Computed values

formula; case; functional; remark; result
amorphous In-Ga-Zn oxide (In:Ga:Zn = 3:1:1); "O atom (of a hydroxyl; neighbours Zn at 1.98 Å (which has 4 O), In at 2.10 Å (5 O); H at 0.973 Å; 0.97 Å from the defect) at interstitial H (charge +1; as a hydroxyl; nearest metals Zn at 2.4 Å, In at 2.6 Å, In at 2.7 Å, In at 2.8 Å and In at 3.4 Å)"; LAK ΔSCF on r²SCAN geometries; "a learned potential made the glass; without the cell's charged background, about 0.2 eV higher per unit of positive charge"; core-level O 1s binding-energy shift (relative to its element's mean in the defect-free film) 1.70 eV
amorphous In-Ga-Zn oxide (In:Ga:Zn = 1:1:4); "O atom (neighbours Zn at 1.90 Å (which has 4 O), Zn at 1.92 Å (4 O), Zn at 1.93 Å (4 O), In at 2.58 Å (6 O); 2.68 Å from the defect) at interstitial H (charge -1; as H on metal; nearest metals Zn at 1.7 Å, In at 2.0 Å, Zn at 2.8 Å, In at 3.3 Å and Zn at 3.4 Å)"; HSE06 ΔSCF on r²SCAN geometries; "not checked against measurements; a learned potential made the glass; usually not the lowest form at this charge; without the cell's charged background, about 0.2 eV higher per unit of positive charge"; core-level O 1s binding-energy shift (relative to its element's mean in the defect-free film) -0.40 eV
amorphous SiO2 on monolayer MoS2; "O atom (bonded to 1 H at 1.38 Å and 1 Si at 1.55 Å with an angle of 134°; 0.0 Å from the defect's centre; 1.5 Å into the amorphous SiO2 from the interface) at an O dangling bond (backed by one Si) (charge -1; 1.5 Å into the amorphous SiO2 from the interface) in a stack"; r²SCAN ΔSCF on HSE06+D3(BJ) geometries; "atoms' shifts narrowly missed their lab check; one small model of the interface"; core-level O 1s binding-energy shift (relative to the mean line inside the amorphous SiO2 without the defect) -4.15 eV
In-Ga-Zn oxide (amorphous, 4:1:1 metal atomic ratio); "O atom (neighbours Ga at 1.96 Å (which has 5 O), In at 2.19 Å (6 O), In at 2.19 Å (5 O), In at 2.32 Å (7 O); 3.99 Å from the defect) at an O vacancy with one H 2.6 Å away (charge -1; as H on metal; the missing O was bonded to 3 In and 1 Zn; the metals nearest to the vacant site are Ga at 1.7 Å, In at 1.7 Å, In at 2.5 Å, In at 2.9 Å and Zn at 3.2 Å)"; HSE06 ΔSCF on r²SCAN geometries; "not checked against measurements; a learned potential made the glass; metals trap two of the electrons, and in HSE06 such forms are almost never as stable as charge +1; without the cell's charged background, about 0.2 eV higher per unit of positive charge"; core-level O 1s binding-energy shift (relative to its element's mean in the defect-free film) -0.44 eV
bare Cu(100) slab; "O atom (bonded to H and C, and to Cu of the surface; donating an H bond to O) of intact adsorbed acetylacetone (enol), 0.99 nm⁻² coverage"; RPBE ΔSCF on r²SCAN+rVV10 geometries; not checked against measurements; core-level O 1s binding-energy shift (relative to O bonded to H and C in gaseous Hacac, after adding the adsorbate-free surface's work function) -2.05 eV
a-ZrO2-coated a-Al2O3; "O atom (bonded to 3 Al at 1.73 to 1.87 Å; 2.7 Å from the defect's centre; 5.7 Å into the amorphous Al2O3 from the interface) at an O vacancy (charge 0; 4.2 Å into the amorphous Al2O3 from the interface) in a stack"; r²SCAN ΔSCF on HSE06 geometries; "atoms' shifts narrowly missed their lab check; one small model of the interface; includes this model's interface dipole"; core-level O 1s binding-energy shift (relative to the mean line inside the amorphous ZrO2 without the defect) 0.71 eV
HfO2/SiO2 on Si(001); "O atom (bonded to 3 Hf at 2.01 to 2.21 Å; 0.3 Å from the defect's centre; 3.2 Å into the amorphous HfO2 from the SiO2/HfO2 interface nearest the channel's upper face) at an O vacancy (charge +2; 3.5 Å into the amorphous HfO2 from the SiO2/HfO2 interface nearest the channel's upper face) in a stack"; r²SCAN ΔSCF on HSE06 geometries; "atoms' shifts narrowly missed their lab check; one small model of the interface; atoms move off their sites; the defect has rebonded away from its first site; a final state kept from drawing electrons into an empty level"; core-level O 1s binding-energy shift (relative to the same atom without the defect) 0.95 eV
In-Ga-Zn oxide (amorphous, 2:3:1 metal atomic ratio); "O atom (of a hydroxyl; neighbours Ga at 1.84 Å (which has 4 O), In at 2.13 Å (6 O); H at 1.029 Å; 1.03 Å from the defect) at interstitial H (charge -1; as a hydroxyl; nearest metals Ga at 2.1 Å, Ga at 2.3 Å, In at 2.4 Å, Zn at 2.7 Å and Zn at 3.2 Å)"; LAK ΔSCF on r²SCAN geometries; "a learned potential made the glass; the structure isn't a minimum in HSE06; metals trap two of the electrons, and in HSE06 such forms are almost never as stable as charge +1; without the cell's charged background, about 0.2 eV higher per unit of positive charge"; core-level O 1s binding-energy shift (relative to its element's mean in the defect-free film) 0.98 eV
amorphous In-Ga oxide (In:Ga = 1:5); "O atom (of a hydroxyl; neighbours Ga at 1.87 Å (which has 4 O), In at 2.19 Å (5 O); H at 0.999 Å; 1.0 Å from the defect) at interstitial H (charge +1; as a hydroxyl; nearest metals Ga at 2.4 Å, In at 2.6 Å, Ga at 2.7 Å, Ga at 2.9 Å and Ga at 3.0 Å)"; HSE06 ΔSCF on r²SCAN geometries; "a learned potential made the glass; without the cell's charged background, about 0.2 eV higher per unit of positive charge"; core-level O 1s binding-energy shift (relative to its element's mean in the defect-free film) 1.26 eV
monoclinic hafnia; tantalum–silicon complex (Ta_Hf–Si_Hf), charge +1, atom: O with 1 Si at 1.70 Å and 3 Hf at 2.37 to 2.79 Å, 1.7 Å from the defect; HSE06 ΔSCF on r²SCAN geometries; such values missed their lab check; "core-level O 1s binding-energy shift (relative to the same site in the perfect crystal) 0.53 eV; core-level O 1s binding-energy shift (relative to the mean over O's sites in the perfect crystal) 0.79 eV"
In-Ga-Zn oxide (amorphous, 3:2:1 metal atomic ratio); "O atom (neighbours Ga at 1.83 Å (which has 4 O), Zn at 2.00 Å (5 O), In at 2.38 Å (6 O), In at 2.38 Å (5 O); 2.33 Å from the defect) at an O vacancy (charge +2; the missing O was bonded to 1 In, 1 Ga and 2 Zn; nearest metals Ga at 2.3 Å, Zn at 2.3 Å, Zn at 2.5 Å, In at 2.6 Å and Zn at 3.1 Å)"; r²SCAN ΔSCF; "not checked against measurements; a learned potential made the glass; without the cell's charged background, about 0.2 eV higher per unit of positive charge"; core-level O 1s binding-energy shift (relative to its element's mean in the defect-free film) 0.44 eV
o-Hf0.5Zr0.5O2(100) on a-SiO2; "O atom (bonded to 1 Si at 1.61 Å, 1 Zr at 2.16 Å and 1 Hf at 2.60 Å; 3.0 Å from the defect's centre; 0.3 Å into the amorphous SiO2 from the interface) at an O vacancy with added Cl (charge -1; 0.6 Å into the orthorhombic Hf0.5Zr0.5O2 from the interface) in a stack"; r²SCAN ΔSCF on HSE06 geometries; "atoms' shifts narrowly missed their lab check; one small model of the interface; the alloy is an ordered stand-in; includes this model's interface dipole"; core-level O 1s binding-energy shift (relative to the mean line inside the orthorhombic Hf0.5Zr0.5O2 without the defect) 0.22 eV
amorphous Ga-Zn mixed oxide with a molar Ga-to-Zn ratio of 2:1; "O atom (of those within 4 Å) whose 1s level changes most at an O vacancy holding one H (charge -1; with two electrons trapped on metals)"; HSE06 ΔSCF on r²SCAN geometries; "not checked against measurements; a learned potential made the glass; without the cell's charged background, about 0.2 eV higher per unit of positive charge; some sites may ionize in a larger cell; some sites include a lasting rearrangement of the glass"; "core-level O 1s binding-energy shift (relative to its element's mean in the defect-free film, mean over 26 sites) -0.47 eV; core-level O 1s binding-energy shift (relative to its element's mean in the defect-free film, lowest of 26 sites) -1.31 eV; core-level O 1s binding-energy shift (relative to its element's mean in the defect-free film, highest of 26 sites) 0.64 eV; core-level O 1s binding-energy shift (relative to its element's mean in the defect-free film, mean over the 11 sites where it's bonded to 2 Ga and 1 Zn) -0.55 eV; core-level O 1s binding-energy shift (relative to its element's mean in the defect-free film, mean over the 3 sites where it's bonded to 2 Ga and 2 Zn) -0.35 eV; core-level O 1s binding-energy shift (relative to its element's mean in the defect-free film, mean over the 7 sites where it's bonded to 3 Ga) -0.06 eV"
α-quartz silica; vacancy–hafnium complex (v_O–Hf_Si), charge +2, atom: O with 1 Si at 1.61 Å and 1 Hf at 1.94 Å, 1.9 Å from the defect; r²SCAN ΔSCF; "such values missed their lab check; an unsure alignment"; "core-level O 1s binding-energy shift (relative to the perfect crystal) 0.41 eV; initial-state part of the O 1s shift (relative to the perfect crystal) 1.05 eV"
In-Ga-Zn oxide (amorphous, 10:1:1 metal atomic ratio); "O atom (neighbours Ga at 1.84 Å (which has 4 O), In at 2.05 Å (6 O), In at 2.10 Å (5 O); 3.77 Å from the defect) at interstitial H (charge -1; as H on metal; nearest metals Zn at 1.9 Å, Ga at 2.0 Å, In at 2.1 Å, In at 3.1 Å and In at 3.1 Å)"; HSE06 ΔSCF on r²SCAN geometries; "not checked against measurements; a learned potential made the glass; usually not the lowest form at this charge; without the cell's charged background, about 0.2 eV higher per unit of positive charge"; core-level O 1s binding-energy shift (relative to its element's mean in the defect-free film) -0.04 eV
In-Ga-Zn oxide (amorphous, 1:4:1 metal atomic ratio); "O atom (of a hydroxyl; neighbours Ga at 1.88 Å (which has 4 O), In at 2.10 Å (6 O); H at 0.974 Å; 0.97 Å from the defect) at interstitial H (charge -1; as a hydroxyl; nearest metals Ga at 2.5 Å, Ga at 2.6 Å, In at 2.8 Å, Ga at 2.8 Å and Ga at 3.6 Å)"; LAK ΔSCF on r²SCAN geometries; "a learned potential made the glass; metals trap two of the electrons, and in HSE06 such forms are almost never as stable as charge +1; without the cell's charged background, about 0.2 eV higher per unit of positive charge"; core-level O 1s binding-energy shift (relative to its element's mean in the defect-free film) 1.13 eV